DFT results

| formula | symmetry | system | functional | energy of formation [eV] |
|---|---|---|---|---|
| HfNb2WN4 | P-6m2 | neutral N self-interstitial (N_i), 32-atom cell, from the pure elements | DFT (PBEsol) | 2.61 |